hydroxyl-terminated wurtzite ZnO(0001) with bridging OH at a surface density of 5.6 nm⁻², surface Zn atom (bonded to 3 O, and to N of the adsorbate; 1.2 Å below the adsorbate-free surface's top heavy atom; one of 2 alike) beside intact adsorbed SiMe2(NMe2)2, surface coverage 0.92 nm⁻²
functional: r²SCAN ΔSCF on r²SCAN+rVV10 geometries
remark: its lab check passed, but had no case like this; the slab has an unscreened polarization field; the slab's own field lowers the top's lines by roughly 0.2 eV against the substrate's; its calibration, in a metal, may not carry over; a bond of the surface opens
BE(Zn 2p3/2) relative to E_vac of the surface prior to adsorption (single-line experimental calibration): 1024.28 eV

SnO2(110) (rutile, initially clean) + 1.6 HF(ads) per nm², surface unit cell of 1.29 nm²
functional: r²SCAN+rVV10
remark: sensitive to the slab's thickness
average Bader charge, before surface modification, on surface O atoms that receive 1 added H: -1.22 e
mean net atomic charge (Bader) after modification, surface O with 1 added H neighbors: -1.26 e
mean O–Sn back-bond length before modification, for back bonds that stay intact, surface O bonded to 1 of the added H: 1.978 angstrom
average backbond length to Sn after the modification for surface O bound to 1 of the added H (intact backbonds only): 2.110 angstrom

reaction HfCpN* + H* → HfN* + CpH* on Hf/N-terminated HfN(100)
functional: r²SCAN+rVV10//rev-vdW-DF2
remark: this method puts whole depositions too far uphill
energy change of the surface reaction, each species adsorbed on its own: 1.21 eV

otherwise H-passivated Si(110) surface, reaction CH3* + H* → CH4(g) (recombinative desorption) at two top atoms that face each other across a trough (Si-CH3 and Ge-H), 1.25 nm² surface cell
functional: HSE06-D3(BJ)//r²SCAN+rVV10
remark: its k-points omit Γ, so the gap may be too wide
theoretical thin-slab band gap with surface states for the starting surface: 2.50 eV
position of the slab's highest filled level on the vacuum scale prior to the reaction step: -5.41 eV
lowest unoccupied energy level of the starting slab with respect to vacuum: -2.92 eV
theoretical transition-state bandgap of the thin slab with surface states included: 1.87 eV
theoretical E_LUMO − E_HOMO of the thin slab after the step (surface states counted, any volatile product removed): 1.42 eV
slab HOMO energy vs. vacuum after reaction (any gas-phase product removed): -5.24 eV

amorphous In-Ga-Zn oxide (In:Ga:Zn = 2:3:1), O atom (bonded to 1 In and 2 Ga; to 2 In and 1 Ga without the defect; 3.95 Å from the defect) at an O vacancy holding one H (charge +1; as H on metal; the missing O was bonded to 1 In, 2 Ga and 1 Zn; nearest metals Ga at 2.0 Å, Zn at 2.1 Å, In at 2.3 Å, Ga at 2.4 Å and Ga at 3.4 Å)
functional: HSE06 on r²SCAN geometries
remark: such values missed their lab check; a learned potential made the glass; includes a lasting rearrangement of the glass
¹⁷O quadrupolar coupling constant C_Q: -4.18 MHz

anatase (TiO2), Cr on the Ti site, spin-polarized, total moment 1 μB at charge state +1 and 2 μB at charge state 0
functional: r²SCAN
remark: this method missed its lab check
(+/0) thermodynamic transition level above the valence band edge: 0.97 eV
(+/0) thermodynamic transition level below the conduction band edge: 1.55 eV

amorphous SiO2 with a surface OH density of 4.1 nm⁻², band of the symmetric Si-C stretch of CH3 bonded to Si (mixed with the symmetric Si-O stretch of O bonded to two Si; motion of the slab's own bonds; one mode per cell) at the reacting site after the step O-H* + SiMe3(OEt) → O-SiMe3* + EtOH, 1.5 nm² supercell
functional: r²SCAN+rVV10
remark: one small patch, and a learned potential made the glass; the product may have lower forms; less sure, as it couples to atoms that were held
weight of the assigned motion in the band: 62 %

Bi3SbTe6 (space group R-3m, no. 166), Cr interstitial defect, chemically ordered alloy
functional: r²SCAN+rVV10 with HSE06 band edges
remark: a lower state may be missing; spin-orbit coupling matters here, and is left out; less sure for a partly filled d or f shell; a charge may not be stable; this method missed its lab check
(3+/2+) thermodynamic transition level above the valence band edge: 0.06 eV
(3+/2+) thermodynamic transition level below the conduction band edge: 0.64 eV
(2+/+) thermodynamic transition level above the valence band edge: 0.29 eV
(2+/+) thermodynamic transition level below the conduction band edge: 0.41 eV

(2×1)-reconstructed Si(100) surface with one NH2/H pair on every dimer and all NH2 on the same side of the row, etch step (*Si)2(*SiH)Si(NH2) + HF(g) + HF(g) → (*Si)2SiF(NH2) + *SiH2 + HF(g) (HF breaking the Si-Si dimer bond, with a second HF as the proton's relay), 1.18 nm² supercell
functional: rev-vdW-DF2//r²SCAN+rVV10
remark: not checked against measurements
E_coads (both molecules before reaction, negative when bound): -1.64 eV
ΔE (separated reactants → separated products): -1.32 eV
E(separated products) − E(separated reactants) at the best site found: -1.40 eV
energy of reaction from infinitely separated reactants to surface-bound products prior to desorption: -1.77 eV
desorption energy of the gas-phase product: 0.45 eV

Cu(111) loaded with 9.1 Cl per nm², starting from the bare surface, one impact of a neutral 15 eV Ar atom, normally incident, offset 0.1 Å from the centre of the widest interatomic gap at the top, straight-line path 0.09 Å from one Cu 0.5 Å below the top and 1.39 Å from a second Cu 2.5 Å below the top, Ts = 0 K, depth positive into the host from its highest atom, negative above
functional: r²SCAN molecular dynamics
remark: one trajectory, not a mean
ΔE_pot(t = 79.6 fs): 6.72 eV
ΔE_pot(t = 98.3 fs): 6.15 eV
ΔE_pot(t = 116.6 fs): 7.12 eV
ΔE_pot(t = 134.8 fs): 7.90 eV
ΔE_pot(t = 175 fs): 6.14 eV

Ti2AlC (space group P6_3/mmc, no. 194), Cd hopping between interstitial positions
functional: r²SCAN
m_Cd, lowest-energy state: 0 Bohr magnetons
ground-state relaxation volume: 16.4 Å3
nearest cadmium-aluminum separation in the lowest-energy state: 2.84 angstrom
nearest cadmium-titanium separation in the lowest-energy state: 2.85 angstrom

bare α-Al2O3(0001), reaction SiH2Cl2 → SiH2Cl* + Cl* (dissociative adsorption), 1.37 nm² surface cell
functional: r²SCAN+rVV10
remark: so low a frequency is only rough
imaginary wavenumber of the transition state (lower limit): 114 cm^-1